transition-state theory on r2SCAN+rVV10 run on amorphous SiO2 with 4.1 OH per nm², reaction O-H* + MoOCl4 → O-MoOCl3* + HCl at a full inhibitor layer of ethanol (bound by EtOH + OH* → C2H5O* + H2O; 3.4 per nm²), 1.45 nm² cell, gas at 10 Pa (remark: not checked against measurements; one patch of a glass that a learned potential made; the slab has a lower form; with estimated vibrations) finished: log10 of net reaction events per site per second at 250 °C, disregarding competing reactions = -12.3, log10 of net reaction events per site per second at 400 °C, disregarding competing reactions = -9.8, log10 of net reaction events per site per second at 550 °C, disregarding competing reactions = -8.2